Relaxed structures from a DFT study of interstitial H near the interface of SiO2 on Si0.75Ge0.25(110) strained to Si

They can include metastable forms and reference structures, such as a clean host or a free molecule. Learned potentials proposed many of the starting structures, and made any amorphous part.

A periodic cell (Ge24H7O73Si128, net moment 1 μB), relaxed in r2SCAN:
232
Lattice="10.8886 0 0 0 11.5491 0 -0.1192 0.8476 31.2664" pbc="T T T"
Si 1.514 4.104 0.54
Si 1.498 0.328 0.612
Si 7.94 2.165 0.626
Si 7.974 6.083 0.626
Si 1.468 7.906 0.65
Si 2.868 6.045 0.674
Si 2.732 9.888 0.698
Si 6.638 0.22 0.849
Si 2.904 2.209 0.767
Si 6.69 4.139 0.833
Si 6.72 8.041 0.836
Si 8.082 9.941 0.801
Si 9.503 2.207 2.444
Si 0.013 0.309 2.499
Si 0.027 4.126 2.45
Si 9.503 6.03 2.459
Ge 0.023 7.956 2.569
Si 9.548 9.931 2.615
Si 4.035 6.054 2.706
Si 3.996 9.91 2.687
Si 5.353 0.253 2.779
Si 4.05 2.186 2.783
Ge 5.408 4.128 2.807
Ge 5.403 8 2.787
Si 8.167 2.198 4.45
Si 1.248 0.275 4.536
Si 1.294 4.165 4.484
Si 8.206 6.046 4.488
Si 6.79 0.295 4.614
Ge 2.622 2.204 4.644
Si 2.677 6.051 4.598
Si 1.307 7.948 4.608
Ge 2.654 9.906 4.63
Ge 8.19 9.911 4.595
Si 6.861 4.132 4.655
Si 6.833 7.951 4.664
Si 10.856 0.251 6.499
Ge 9.469 2.174 6.46
Ge -0.014 4.153 6.485
Si 4.093 6.047 6.499
Si 9.5 6.089 6.46
Si 10.861 7.984 6.541
Si 5.47 0.263 6.565
Ge 4.085 2.212 6.591
Si 5.482 4.146 6.561
Si 5.444 7.976 6.564
Si 4.091 9.903 6.557
Si 9.515 9.896 6.574
Ge 8.127 6.065 8.418
Ge 1.356 0.27 8.457
Si 6.8 0.273 8.502
Si 2.714 2.224 8.535
Si 8.151 2.193 8.461
Si 1.349 4.113 8.466
Si 6.786 4.103 8.504
Ge 2.718 6.063 8.459
Si 1.33 7.999 8.468
Si 6.754 8.01 8.522
Si 2.737 9.869 8.489
Si 8.149 9.902 8.493
Si 9.562 2.194 10.357
Si 0.02 4.109 10.405
Si 4.066 6.094 10.42
Ge 9.542 6.064 10.397
Si 0.016 8.021 10.431
Si 9.513 9.903 10.412
Si -0.008 11.806 10.434
Si 4.024 2.203 10.473
Ge 5.412 4.143 10.468
Si 5.426 7.989 10.471
Si 4.022 9.856 10.461
Ge 5.398 11.798 10.455
H 7.273 2.169 10.771
Si 8.042 2.194 12.205
Si 2.683 2.189 12.397
Si 1.329 4.108 12.356
Si 6.756 4.137 12.439
Ge 2.679 6.073 12.354
Ge 8.137 6.066 12.391
Si 1.301 8.02 12.412
Si 6.737 7.994 12.432
Si 2.706 9.895 12.418
Ge 8.166 9.89 12.391
Si 1.352 11.804 12.363
Si 6.747 11.793 12.427
Ge 9.502 2.219 14.22
Si 4.053 2.173 14.312
Si -0.001 4.153 14.288
Ge 4.088 6.076 14.341
Si 9.526 6.067 14.315
Ge 0.006 11.785 14.339
Si 5.403 11.816 14.348
Si 5.411 4.084 14.356
Si -0.031 7.981 14.363
Si 5.424 8.035 14.398
Si 4.018 9.913 14.398
Si 9.484 9.864 14.38
Si 1.442 4.099 16.155
Ge 8.073 6.055 16.205
Si 2.767 2.17 16.266
Ge 8.189 2.196 16.254
Si 6.732 4.095 16.285
Si 2.714 6.037 16.272
Si 8.075 9.91 16.266
Si 6.749 11.827 16.269
Si 1.339 11.853 16.334
Ge 1.294 7.973 16.377
Si 6.688 8.02 16.393
Si 2.695 9.922 16.382
Si 0.179 4.198 18.077
Si 9.507 5.942 18.066
Si 4.099 2.181 18.222
Si 9.655 2.328 18.173
Si 4.024 5.992 18.211
Si 9.401 9.971 18.177
Si 5.444 11.801 18.223
Si 5.431 4.109 18.254
Si 10.653 7.976 18.263
Si -0.045 11.813 18.265
Si 5.282 7.947 18.368
Si 3.994 9.976 18.382
H 3.174 2.167 19.396
O 8.601 2.752 19.371
O 8.582 5.505 19.367
O 1.038 4.341 19.496
O 6.367 4.11 19.622
O 3.089 6 19.567
O 8.512 10.109 19.564
O 0.848 11.589 19.633
O 6.42 11.741 19.551
O 6.097 7.68 19.798
O 3.118 10.272 19.762
Si 7.951 4.126 19.944
Si 1.903 5.344 20.438
Si 0.27 7.929 20.543
Si 7.417 10.868 20.473
Si 1.767 10.653 20.588
O 0.999 6.551 21.023
O 1.07 9.26 21.015
H 9.835 7.967 21.194
Si 6.106 8.195 21.327
O 6.642 9.722 21.315
O 8.282 4.115 21.501
O 8.088 11.9 21.519
O 2.506 4.518 21.676
O 4.624 8.22 21.998
O 1.974 11.472 21.955
O 6.986 7.217 22.295
O 3.116 2.11 22.594
O 4.964 3.998 22.582
Si 3.369 3.7 22.743
Si 7.709 0.844 23.013
O 6.616 2.025 23.013
Si 8.739 4.606 22.95
O 9.192 6.169 23.009
Si 2.101 0.987 23.162
O 9.986 3.731 23.459
Si 8.105 7.281 23.484
O 0.725 1.698 23.637
Si 6.095 3.428 23.609
Si 4.446 8.342 23.605
O 8.42 8.875 23.657
O 9.046 1.286 23.776
O 7.384 4.385 23.832
O 7.026 11.175 23.793
O 3.203 9.282 23.98
Si 10.228 2.299 24.181
O 4.128 6.867 24.216
O 5.822 8.934 24.242
O 2.944 4.068 24.273
Si 7.231 9.719 24.412
O 2.697 11.782 24.47
H 0.362 9.227 24.847
O 0.786 10.087 24.828
O 7.832 6.856 25.046
Si 2.386 10.27 24.973
O 5.351 3.284 25.051
Si 3.903 3.81 25.564
O 10.142 2.541 25.788
Si 3.619 6.707 25.751
O 2.015 6.971 25.848
O 7.593 9.923 25.975
O 10.3 7.17 26.114
O 9.088 4.892 26.331
O 4.009 5.243 26.321
Si 8.821 6.487 26.279
H 6.689 0.717 26.486
O 3.267 2.692 26.523
O 2.861 10.022 26.507
O 4.382 7.855 26.581
Si 0.813 7.042 26.924
Si 9.473 3.447 26.952
Si 6.773 10.899 26.996
O 5.305 10.292 27.186
Si 4.074 9.282 27.282
O 8.133 2.809 27.612
O 8.15 7.049 27.633
O 1.378 1.315 27.788
Si 2.654 2.287 27.949
O 0.882 5.759 27.877
O 1.017 8.308 27.893
O 10.479 3.589 28.217
O 7.48 10.885 28.45
O 9.868 12.039 28.544
O 2.18 3.635 28.72
O 9.687 9.436 28.707
O 3.743 1.489 28.847
Si 0.797 4.469 28.822
O 3.857 8.894 28.843
O 7.383 4.961 28.915
Si 7.457 3.362 28.979
Si 7.434 6.56 28.988
Si 0.542 12.133 28.957
O 5.934 2.846 29.065
O 5.929 7.16 29.076
Si 0.361 9.191 29.059
O 1.116 10.625 29.127
Si 8.938 10.822 29.092
Si 4.772 7.999 29.845
Si 4.809 2.071 29.914
O 8.311 2.918 30.297
O 8.326 6.987 30.287
O 0.664 1.343 30.387
O 0.555 4.88 30.369
O 0.48 8.523 30.524
O 3.791 6.987 30.649
O 8.874 10.916 30.699
O 5.527 0.912 30.782
H 3.559 10.751 30.826
O 4.009 3.061 30.914
O 5.519 9.012 30.858
H 5.595 5.036 30.984

A periodic cell (Ge24H7O73Si128, net moment 1 μB), relaxed in r2SCAN:
232
Lattice="10.8886 0 0 0 11.5491 0 -0.1192 0.8476 31.2664" pbc="T T T"
Si 1.505 4.101 0.543
Si 1.488 0.328 0.616
Si 7.929 2.164 0.626
Si 7.961 6.081 0.63
Si 1.459 7.905 0.648
Si 2.858 6.043 0.675
Si 2.721 9.887 0.7
Si 6.628 0.218 0.844
Si 2.896 2.207 0.768
Si 6.677 4.137 0.827
Si 6.705 8.039 0.842
Si 8.071 9.938 0.802
Si 9.49 2.205 2.449
Si 0 0.308 2.503
Si 0.015 4.122 2.453
Si 9.492 6.027 2.459
Ge 0.011 7.954 2.564
Si 9.537 9.928 2.615
Si 4.021 6.049 2.71
Si 3.98 9.912 2.691
Si 5.343 0.252 2.772
Si 4.038 2.185 2.784
Ge 5.397 4.125 2.801
Ge 5.386 7.999 2.793
Si 1.224 0.282 4.546
Si 8.156 2.195 4.461
Si 1.274 4.158 4.491
Si 8.198 6.045 4.487
Si 6.783 0.29 4.603
Ge 2.609 2.203 4.646
Si 6.854 4.131 4.645
Si 2.657 6.049 4.6
Si 1.293 7.947 4.601
Ge 2.631 9.907 4.633
Ge 8.182 9.905 4.596
Si 6.822 7.948 4.665
Si 10.838 0.247 6.521
Si 5.449 0.251 6.537
Ge 9.446 2.171 6.489
Ge 10.857 4.149 6.504
Si 5.463 4.154 6.535
Si 4.074 6.05 6.498
Si 9.496 6.094 6.458
Si -0.024 7.981 6.543
Ge 4.077 2.21 6.589
Si 5.433 7.974 6.564
Si 4.073 9.895 6.555
Si 9.511 9.885 6.573
Ge 8.133 6.08 8.416
Ge 1.352 0.265 8.468
Si 2.705 2.22 8.531
Si 1.343 4.111 8.477
Si 6.754 4.154 8.474
Ge 2.719 6.056 8.472
Si 1.333 7.995 8.473
Si 6.741 8.007 8.526
Si 2.737 9.869 8.499
Si 8.155 9.882 8.494
Si 6.768 11.763 8.467
Si 8.049 2.19 8.601
H 7.128 2.162 9.935
Si 9.554 2.19 10.429
Si 0.017 4.102 10.415
Ge 5.41 4.146 10.45
Si 4.062 6.094 10.44
Ge 9.545 6.062 10.401
Si 0.019 8.019 10.434
Si 9.518 9.902 10.417
Si -0.006 11.808 10.445
Ge 5.397 11.791 10.434
Si 4.026 2.201 10.458
Si 5.426 7.987 10.484
Si 4.021 9.852 10.478
Si 8.157 2.193 12.326
Si 2.693 2.188 12.393
Si 1.333 4.105 12.364
Si 6.792 4.092 12.4
Ge 2.677 6.073 12.369
Ge 8.139 6.053 12.39
Si 1.302 8.02 12.419
Si 6.75 7.993 12.436
Si 2.709 9.892 12.432
Ge 8.167 9.9 12.39
Si 1.359 11.803 12.372
Si 6.785 11.837 12.387
Si 4.066 2.172 14.305
Ge 9.52 2.218 14.274
Si 0.014 4.15 14.306
Si 5.438 4.071 14.326
Ge 4.112 6.067 14.338
Si 9.534 6.062 14.315
Si 5.431 11.827 14.317
Si -0.029 7.981 14.365
Si 5.438 8.034 14.401
Si 4.044 9.919 14.395
Si 9.49 9.869 14.381
Ge 0.021 11.785 14.357
Si 1.464 4.1 16.161
Ge 8.086 6.052 16.209
Si 2.785 2.167 16.264
Ge 8.205 2.193 16.293
Si 6.744 4.091 16.27
Si 2.737 6.035 16.271
Si 8.086 9.912 16.27
Si 1.36 11.848 16.344
Si 6.76 11.828 16.257
Ge 1.314 7.973 16.369
Si 6.703 8.019 16.395
Si 2.72 9.923 16.384
Si 0.197 4.194 18.08
Si 9.526 5.941 18.066
Si 4.117 2.18 18.219
Si 9.673 2.327 18.198
Si 5.446 4.109 18.241
Si 4.04 5.992 18.212
Si 9.418 9.971 18.18
Si 5.458 11.798 18.216
Si 10.674 7.976 18.261
Si -0.026 11.813 18.273
Si 5.298 7.945 18.371
Si 4.01 9.973 18.389
H 3.191 2.168 19.392
O 8.645 2.756 19.418
O 8.609 5.508 19.374
O 1.053 4.34 19.5
O 6.448 11.741 19.534
O 6.393 4.105 19.599
O 3.105 5.999 19.568
O 8.534 10.104 19.572
O 0.865 11.585 19.641
O 6.11 7.676 19.803
O 3.136 10.27 19.769
Si 7.97 4.133 19.952
Si 1.918 5.344 20.439
Si 0.285 7.928 20.543
Si 7.431 10.867 20.47
Si 1.784 10.65 20.595
O 1.015 6.55 21.024
O 1.086 9.257 21.02
H 9.85 7.964 21.193
Si 6.114 8.198 21.329
O 6.646 9.726 21.31
O 8.257 4.143 21.516
O 8.093 11.9 21.521
O 2.521 4.518 21.678
O 4.631 8.223 22
O 1.987 11.47 21.962
O 6.994 7.223 22.301
O 3.126 2.111 22.601
O 4.974 4 22.591
Si 3.379 3.702 22.747
Si 7.715 0.844 23.014
O 6.625 2.028 23.018
Si 8.737 4.612 22.964
O 9.197 6.173 23.029
Si 2.109 0.989 23.167
O 9.987 3.729 23.453
Si 8.108 7.287 23.494
O 0.731 1.702 23.639
Si 6.102 3.427 23.62
Si 4.449 8.345 23.607
O 8.424 8.881 23.667
O 9.054 1.282 23.778
O 7.028 11.178 23.796
O 7.39 4.382 23.857
O 3.205 9.284 23.981
Si 10.232 2.3 24.18
O 4.128 6.87 24.218
O 5.823 8.937 24.246
O 2.947 4.072 24.275
Si 7.232 9.723 24.418
O 2.7 11.785 24.478
H 0.364 9.228 24.828
O 0.787 10.088 24.825
Si 2.387 10.271 24.973
O 5.35 3.278 25.058
O 7.826 6.865 25.054
Si 3.902 3.81 25.567
O 10.141 2.547 25.787
Si 3.618 6.707 25.752
O 2.014 6.969 25.85
O 7.589 9.929 25.982
O 10.296 7.173 26.116
O 9.085 4.897 26.334
O 4.011 5.244 26.323
Si 8.818 6.491 26.284
H 6.678 0.72 26.493
O 3.257 2.695 26.524
O 2.857 10.02 26.509
O 4.38 7.855 26.584
Si 0.811 7.044 26.925
Si 9.469 3.45 26.951
Si 6.765 10.902 27.002
O 5.299 10.292 27.194
Si 4.068 9.281 27.286
O 8.128 2.811 27.611
O 8.148 7.052 27.639
O 1.369 1.319 27.791
Si 2.646 2.29 27.949
O 0.877 5.764 27.883
O 1.014 8.313 27.891
O 10.473 3.592 28.217
O 7.472 10.888 28.457
O 9.86 12.041 28.549
O 2.173 3.637 28.723
O 9.682 9.438 28.706
O 3.735 1.491 28.846
Si 0.791 4.472 28.825
O 3.848 8.891 28.846
O 7.38 4.963 28.918
Si 7.451 3.363 28.978
Si 7.428 6.562 28.992
Si 0.534 12.136 28.961
O 5.927 2.85 29.064
O 5.921 7.159 29.078
Si 0.356 9.193 29.057
O 1.109 10.628 29.129
Si 8.931 10.821 29.095
Si 4.763 7.997 29.847
Si 4.802 2.071 29.911
O 8.303 2.916 30.297
O 8.317 6.99 30.292
O 0.655 1.344 30.391
O 0.545 4.879 30.372
O 0.474 8.522 30.521
O 3.783 6.984 30.652
O 8.867 10.908 30.703
O 5.522 0.91 30.773
H 3.552 10.753 30.831
O 4.002 3.057 30.916
O 5.508 9.01 30.861
H 5.585 5.034 30.976

A periodic cell (Ge24H7O73Si128, net moment 1 μB), relaxed in r2SCAN:
232
Lattice="10.8886 0 0 0 11.5491 0 -0.1192 0.8476 31.2664" pbc="T T T"
Si 1.507 4.103 0.541
Si 1.49 0.329 0.613
Si 7.931 2.165 0.627
Si 7.965 6.082 0.629
Si 1.461 7.906 0.648
Si 2.86 6.044 0.673
Si 2.724 9.888 0.698
Si 6.63 0.219 0.846
Si 2.897 2.209 0.765
Si 6.681 4.139 0.827
Si 6.71 8.04 0.838
Si 8.073 9.94 0.8
Si 0.002 0.308 2.499
Si 9.493 2.207 2.451
Si 0.017 4.125 2.451
Si 9.494 6.029 2.462
Ge 0.013 7.956 2.566
Si 9.538 9.929 2.615
Si 4.025 6.052 2.706
Si 3.985 9.91 2.688
Si 5.344 0.253 2.775
Si 4.041 2.186 2.781
Ge 5.399 4.127 2.799
Ge 5.391 7.999 2.788
Si 1.234 0.275 4.536
Si 8.159 2.198 4.461
Si 1.28 4.163 4.487
Si 8.199 6.046 4.491
Si 6.781 0.295 4.61
Ge 2.609 2.203 4.64
Si 6.853 4.132 4.645
Si 2.663 6.05 4.597
Si 1.294 7.947 4.606
Ge 2.64 9.905 4.63
Ge 8.178 9.907 4.594
Si 6.821 7.948 4.664
Si 10.842 0.247 6.501
Ge 9.457 2.174 6.483
Si 5.47 4.147 6.541
Ge 10.861 4.153 6.492
Si 4.077 6.043 6.497
Si 9.487 6.089 6.47
Si 10.853 7.983 6.543
Si 5.455 0.263 6.554
Ge 4.072 2.213 6.584
Si 5.432 7.972 6.564
Si 4.084 9.901 6.552
Si 9.504 9.892 6.572
Ge 8.117 6.06 8.434
Ge 1.346 0.261 8.453
Si 6.789 0.268 8.484
Si 2.69 2.22 8.52
Si 8.118 2.193 8.477
Si 1.323 4.109 8.481
Si 6.756 4.103 8.489
Ge 2.704 6.055 8.46
Si 1.336 8.006 8.464
Si 6.746 8.007 8.52
Si 2.744 9.876 8.489
Si 8.142 9.899 8.494
Si 9.496 2.17 10.399
Si -0.023 4.088 10.415
Ge 5.354 4.129 10.425
Si 4.05 6.103 10.422
Ge 9.547 6.08 10.408
Si 0.028 8.027 10.423
Si 9.518 9.901 10.405
Si -0.02 11.812 10.424
Ge 5.404 11.819 10.44
Si 3.987 2.19 10.459
Si 5.426 7.99 10.474
Si 4.034 9.867 10.465
H 7.875 3.969 10.993
Si 8.16 2.139 12.343
Si 6.857 4.103 12.291
Si 2.673 2.188 12.397
Si 1.318 4.105 12.35
Ge 2.67 6.072 12.355
Ge 8.156 6.111 12.408
Si 1.307 8.029 12.408
Si 6.734 8.016 12.438
Si 2.712 9.903 12.42
Ge 8.173 9.903 12.383
Si 1.345 11.804 12.357
Si 6.765 11.82 12.406
Si 4.07 2.181 14.293
Ge 9.531 2.214 14.279
Si 5.453 4.074 14.299
Si 0.012 4.156 14.299
Ge 4.116 6.065 14.317
Si 9.541 6.075 14.332
Si 5.418 11.825 14.329
Si -0.018 7.991 14.362
Si 5.426 8.042 14.4
Si 4.03 9.923 14.396
Si 9.487 9.869 14.38
Ge 0.026 11.777 14.353
Si 1.465 4.103 16.155
Ge 8.082 6.059 16.214
Si 2.791 2.175 16.256
Ge 8.202 2.197 16.288
Si 6.744 4.096 16.253
Si 2.744 6.034 16.256
Si 8.083 9.913 16.268
Si 6.758 11.831 16.259
Si 1.364 11.853 16.34
Ge 1.321 7.977 16.367
Si 6.696 8.024 16.393
Si 2.719 9.927 16.387
Si 0.198 4.198 18.074
Si 9.526 5.944 18.067
Si 4.12 2.186 18.212
Si 9.674 2.331 18.193
Si 5.451 4.112 18.227
Si 4.042 5.993 18.202
Si 9.42 9.974 18.175
Si 5.459 11.802 18.218
Si 10.677 7.978 18.255
Si -0.024 11.817 18.267
Si 5.296 7.948 18.371
Si 4.011 9.977 18.39
H 3.192 2.181 19.385
O 8.651 2.759 19.415
O 8.621 5.511 19.382
O 1.05 4.34 19.496
O 6.449 11.745 19.537
O 6.4 4.111 19.583
O 3.105 5.993 19.556
O 8.536 10.109 19.567
O 0.865 11.588 19.635
O 6.11 7.675 19.801
O 3.136 10.274 19.769
Si 7.973 4.135 19.95
Si 1.92 5.343 20.433
Si 0.287 7.929 20.538
Si 7.434 10.869 20.468
Si 1.782 10.653 20.592
O 1.021 6.553 21.017
O 1.084 9.26 21.015
H 9.851 7.961 21.187
Si 6.116 8.197 21.327
O 6.65 9.726 21.305
O 8.248 4.14 21.516
O 8.097 11.9 21.52
O 2.524 4.519 21.671
O 4.633 8.224 21.997
O 1.983 11.472 21.959
O 6.995 7.223 22.298
O 3.125 2.112 22.597
O 4.976 3.998 22.587
Si 3.38 3.702 22.743
Si 7.717 0.843 23.014
O 6.626 2.027 23.017
Si 8.735 4.61 22.962
O 9.196 6.171 23.025
Si 2.108 0.991 23.165
O 9.985 3.727 23.448
Si 8.109 7.286 23.491
O 0.732 1.703 23.638
Si 6.102 3.426 23.618
Si 4.451 8.345 23.604
O 8.426 8.88 23.663
O 9.055 1.28 23.779
O 7.028 11.176 23.792
O 7.39 4.381 23.858
O 3.208 9.287 23.978
Si 10.232 2.3 24.179
O 4.128 6.871 24.214
O 5.826 8.935 24.243
O 2.948 4.072 24.27
Si 7.234 9.722 24.416
O 2.701 11.785 24.475
H 0.365 9.229 24.835
O 0.789 10.089 24.822
Si 2.389 10.272 24.971
O 5.349 3.277 25.055
O 7.828 6.864 25.052
Si 3.902 3.811 25.564
Si 3.619 6.708 25.749
O 10.142 2.548 25.786
O 2.015 6.972 25.848
O 7.592 9.929 25.979
O 10.298 7.173 26.114
O 9.087 4.897 26.332
O 4.011 5.245 26.319
Si 8.82 6.491 26.282
H 6.682 0.721 26.489
O 3.257 2.696 26.521
O 2.859 10.02 26.506
O 4.383 7.856 26.58
Si 0.813 7.044 26.924
Si 9.471 3.45 26.951
Si 6.769 10.902 26.999
O 5.302 10.293 27.188
Si 4.072 9.281 27.283
O 8.131 2.811 27.612
O 8.15 7.052 27.637
O 1.372 1.318 27.788
Si 2.648 2.29 27.948
O 0.88 5.763 27.878
O 1.014 8.312 27.892
O 10.476 3.592 28.216
O 7.474 10.889 28.454
O 9.863 12.041 28.545
O 2.176 3.637 28.722
O 9.683 9.439 28.705
O 3.74 1.493 28.843
Si 0.794 4.472 28.823
O 3.852 8.891 28.842
O 7.384 4.962 28.917
Si 7.455 3.363 28.98
Si 7.431 6.561 28.991
Si 0.537 12.136 28.958
O 5.931 2.849 29.065
O 5.924 7.158 29.077
Si 0.357 9.193 29.057
O 1.111 10.627 29.126
Si 8.934 10.823 29.093
Si 4.766 7.997 29.845
Si 4.804 2.073 29.912
O 8.308 2.917 30.299
O 8.321 6.99 30.29
O 0.658 1.345 30.387
O 0.548 4.882 30.369
O 0.475 8.523 30.522
O 3.784 6.986 30.649
O 8.869 10.913 30.701
O 5.522 0.912 30.777
H 3.553 10.752 30.828
O 4.003 3.06 30.913
O 5.512 9.011 30.858
H 5.59 5.035 30.974

A periodic cell (Ge24H7O73Si128, charge +1), relaxed in r2SCAN:
232
Lattice="10.8886 0 0 0 11.5491 0 -0.1192 0.8476 31.2664" pbc="T T T"
Si 1.505 4.103 0.527
Si 1.488 0.326 0.596
Si 7.924 2.161 0.596
Si 7.957 6.077 0.616
Si 1.454 7.905 0.633
Si 2.855 6.044 0.658
Si 2.717 9.884 0.68
Si 6.626 0.215 0.829
Si 2.894 2.206 0.751
Si 6.673 4.134 0.812
Si 6.707 8.037 0.829
Si 8.069 9.936 0.788
Si 9.496 2.204 2.399
Si 0.014 4.125 2.438
Si 9.489 6.027 2.447
Si 0.001 0.304 2.487
Ge 0.007 7.953 2.553
Si 9.535 9.927 2.603
Si 4.018 6.053 2.694
Si 3.976 9.905 2.671
Si 5.334 0.246 2.757
Si 4.036 2.182 2.77
Ge 5.388 4.126 2.783
Ge 5.386 7.997 2.779
Si 8.137 2.196 4.378
Si 1.23 0.272 4.528
Si 1.278 4.161 4.475
Si 8.193 6.048 4.474
Si 6.774 0.285 4.587
Ge 2.604 2.2 4.628
Si 6.846 4.135 4.628
Si 2.657 6.052 4.583
Si 1.285 7.944 4.591
Ge 2.631 9.899 4.613
Ge 8.178 9.903 4.582
Si 6.814 7.948 4.656
Ge 9.473 2.171 6.357
Si 9.49 6.094 6.445
Si 5.428 0.247 6.521
Si 10.842 0.237 6.499
Si 5.445 4.153 6.518
Ge 10.862 4.161 6.484
Si 4.063 6.054 6.487
Si -0.026 7.98 6.54
Si 4.06 9.887 6.542
Ge 4.061 2.208 6.575
Si 5.433 7.972 6.561
Si 9.504 9.885 6.56
Si 7.899 2.19 8.14
Ge 8.141 6.072 8.415
Ge 1.344 0.275 8.462
Si 2.707 2.221 8.529
Si 1.335 4.1 8.471
Si 6.722 4.163 8.478
Ge 2.714 6.051 8.468
Si 1.331 7.996 8.473
Si 6.746 8.006 8.523
Si 2.734 9.873 8.496
Si 8.161 9.891 8.489
Si 6.736 11.756 8.471
H 9.031 2.167 9.267
Si 0.056 4.148 10.447
Si 4.073 6.089 10.431
Ge 9.533 6.071 10.413
Si 0.025 8.019 10.437
Si 9.507 9.893 10.427
Si 4.007 2.201 10.471
Ge 5.409 4.123 10.473
Si 5.435 7.986 10.48
Si 4.034 9.858 10.47
Si 0.036 11.758 10.478
Ge 5.398 11.817 10.458
Si 9.708 2.188 10.716
Si 2.697 2.188 12.416
Si 8.099 2.191 12.401
Si 1.362 4.12 12.399
Si 6.779 4.114 12.427
Ge 2.707 6.083 12.378
Ge 8.143 6.061 12.408
Si 1.312 8.019 12.422
Si 6.743 7.992 12.446
Si 2.736 9.881 12.441
Ge 8.171 9.89 12.405
Si 1.386 11.788 12.409
Si 6.773 11.812 12.413
Si 4.07 2.172 14.326
Ge 9.541 2.217 14.303
Si 0.021 4.159 14.323
Si 9.538 6.067 14.331
Si 5.426 11.822 14.342
Si 5.434 4.075 14.354
Ge 4.117 6.074 14.36
Si -0.016 7.981 14.375
Si 5.448 8.034 14.42
Si 4.047 9.912 14.416
Si 9.494 9.862 14.396
Ge 0.028 11.773 14.376
Si 1.467 4.1 16.18
Ge 8.092 6.053 16.224
Si 2.786 2.168 16.282
Ge 8.206 2.193 16.312
Si 6.748 4.094 16.291
Si 2.736 6.038 16.285
Si 8.093 9.909 16.284
Si 6.765 11.825 16.271
Ge 1.313 7.973 16.389
Si 6.71 8.019 16.412
Si 2.72 9.921 16.4
Si 1.363 11.848 16.364
Si 0.2 4.197 18.101
Si 9.529 5.942 18.083
Si 4.119 2.18 18.236
Si 9.678 2.328 18.218
Si 4.04 5.996 18.226
Si 9.422 9.969 18.198
Si 5.461 11.799 18.23
Si 5.444 4.111 18.262
Si 10.677 7.975 18.281
Si -0.025 11.81 18.293
Si 5.302 7.946 18.385
Si 4.016 9.973 18.402
H 3.188 2.164 19.405
O 8.633 2.759 19.416
O 8.6 5.509 19.377
O 1.061 4.341 19.512
O 6.456 11.745 19.539
O 6.389 4.108 19.617
O 3.098 6.012 19.572
O 8.53 10.101 19.58
O 0.873 11.582 19.65
O 6.115 7.677 19.809
O 3.141 10.27 19.775
Si 7.967 4.135 19.968
Si 1.924 5.347 20.456
Si 7.433 10.868 20.483
Si 0.29 7.929 20.567
Si 1.793 10.65 20.611
O 1.014 6.548 21.04
O 1.096 9.257 21.032
H 9.851 7.97 21.205
Si 6.114 8.198 21.339
O 6.64 9.729 21.312
O 8.272 4.143 21.524
O 8.099 11.902 21.525
O 2.539 4.52 21.682
O 4.63 8.218 22
O 2.002 11.475 21.968
O 7 7.224 22.301
O 3.142 2.114 22.603
O 4.989 4.005 22.598
Si 3.395 3.704 22.756
Si 7.725 0.848 23.022
O 6.636 2.032 23.024
Si 8.75 4.615 22.975
O 9.204 6.178 23.032
Si 2.124 0.995 23.175
O 10.002 3.734 23.456
Si 8.112 7.29 23.496
O 0.746 1.709 23.639
Si 6.114 3.43 23.63
Si 4.448 8.345 23.609
O 8.426 8.884 23.668
O 9.069 1.286 23.776
O 7.038 11.182 23.801
O 7.403 4.384 23.866
O 3.204 9.285 23.98
Si 10.246 2.303 24.18
O 4.132 6.87 24.221
O 5.824 8.941 24.24
O 2.958 4.073 24.28
Si 7.234 9.725 24.421
O 2.711 11.787 24.483
H 0.353 9.246 24.835
O 0.785 10.102 24.812
Si 2.384 10.273 24.971
O 5.36 3.281 25.067
O 7.826 6.866 25.054
Si 3.912 3.813 25.574
O 10.152 2.547 25.787
Si 3.623 6.708 25.755
O 2.019 6.969 25.851
O 7.582 9.926 25.987
O 10.299 7.179 26.111
O 9.094 4.899 26.327
O 4.018 5.247 26.33
Si 8.823 6.493 26.278
H 6.681 0.724 26.491
O 3.263 2.698 26.528
O 2.845 10.016 26.509
O 4.384 7.859 26.585
Si 9.471 3.451 26.942
Si 0.812 7.043 26.921
Si 6.758 10.905 27.001
O 5.288 10.304 27.191
Si 4.064 9.286 27.281
O 8.121 2.815 27.59
O 8.153 7.05 27.636
O 1.362 1.317 27.781
Si 2.639 2.287 27.945
O 0.873 5.76 27.876
O 1.013 8.308 27.894
O 10.463 3.589 28.22
O 7.461 10.888 28.46
O 9.851 12.04 28.54
O 2.165 3.63 28.727
O 9.674 9.436 28.697
O 3.72 1.483 28.849
Si 0.784 4.469 28.817
O 3.844 8.896 28.844
O 7.364 4.96 28.914
Si 0.526 12.134 28.948
O 5.919 2.84 29.048
Si 7.44 3.361 28.954
Si 7.427 6.559 28.982
Si 0.347 9.192 29.049
O 5.925 7.166 29.076
O 1.1 10.627 29.129
Si 8.925 10.821 29.084
Si 4.762 8 29.837
Si 4.797 2.066 29.899
O 8.294 2.909 30.273
O 8.318 6.981 30.286
O 0.645 1.344 30.381
O 0.539 4.881 30.366
O 0.458 8.523 30.519
O 3.784 6.984 30.644
O 8.871 10.908 30.696
O 5.516 0.906 30.767
H 3.554 10.747 30.817
O 4.008 3.056 30.913
O 5.5 9.011 30.861
H 5.573 5.037 30.968
